Calculated properties

We ran r²SCAN+U on CuReO4 (I-4) and found that its net moment is 0.0 μB per atom.
When trigonal Al2LaSi2 (P-3m1, #164) is calculated with GGA-PBEsol, the shear modulus is 41 GPa and the Young's modulus is 104 GPa.
We ran r²SCAN on tetragonal As2Ge4HgSiSn2 (I-4m2, #119) and found that its shear modulus is 33 GPa and its Young's modulus is 85 GPa.
When tetragonal BBe2CuS4 (I-42m, #121) is calculated with HSE, the calculated least direct gap is 3.50 eV.
When tetragonal Ca2Ge4Mg3Pb2Se16Tl2 (I-42d, #122) is calculated with HSE, the energy of formation is -0.9 eV per atom.
We ran r²SCAN on hexagonal Sc4Zr5 (P6/mmm, #191) and found that its energy of formation is 0.0 eV per atom.
We ran r²SCAN on monoclinic BeNd2O4 (P21/c, #14) and found that its density is 7.05 g/cm³ and its energy above competing phases is 11 meV/atom.
When tetragonal As2Ge2SeSnZn2 (P-4m2, #115) (temperature: 300) is calculated with Boltzmann equation in PET-MAD, on a structure that the potential relaxed and DFT didn't, the share of the lattice thermal conductivity that is tunnelling between modes at 300 K by the Boltzmann equation in a learned potential is 0.53 %, the share of the heat-carrying phonons' scattering that is by four-phonon collisions at 300 K by the Boltzmann equation in a learned potential is 11.1 %, the free path beyond which half of the heat is carried at 300 K by the Boltzmann equation in a learned potential is 139.7 nm, the lattice thermal conductivity along a at 300 K by the Boltzmann equation in a learned potential is 17.36 W/(m K), the lattice thermal conductivity along b at 300 K by the Boltzmann equation in a learned potential is 17.36 W/(m K) and the lattice thermal conductivity along c at 300 K by the Boltzmann equation in a learned potential is 12.52 W/(m K).